Calculations on a Ga atom (bonded to 5 O; 2.71 Å from the defect) at interstitial H (charge +1; as a hydroxyl; nearest metals Ga at 2.5 Å, Zn at 2.5 Å, Ga at 2.7 Å, Ga at 3.4 Å and In at 3.4 Å) in a-InGaZnO4 (cooling rate 270 K/ps) with LAK on r2SCAN geometries (remark: such values missed their lab check; a learned potential made the glass) yield a quadrupole coupling C_Q of ⁷¹Ga of -10.0 MHz.